When cubic Cr$_2$FeSe$_4$ [Fd$\bar{3}$m] is calculated with r2SCAN, the density of states within about 0.4 eV of the Fermi level is 0.392 states/eV per atom, the spin polarisation near the Fermi level is 94.22 % and the largest spin moment on one atom is 3.342 μB. When Cr2FeSe4 (monoclinic, C2/m) is measured, the ordered moment is 3.4 μB (for Fe, neutron diffraction). We ran PBE on BaBe3O4 [P-62c] and found that its density is 4.270 g/cm³, its mean distance to the nearest neighbour is 1.744 Å, its lattice constant a is 4.694 Å, its lattice constant c is 9.310 Å and its mean distance from the Ba site to its 17 nearest neighbours is 2.943 Å. When monoclinic NbTa$_2$PN$_2$ [Pm] is calculated with PBEsol, the density of states within about 0.2 eV of the Fermi level is 0.241 states/eV per atom. We ran PBE+D3(BJ) on TaO2 [R3m] and found that its resistivity times mean free path, ρλ (in the basal plane) is 7.870 10⁻¹⁶ Ω m² and its resistivity times mean free path, ρλ (along c) is 345.9 10⁻¹⁶ Ω m².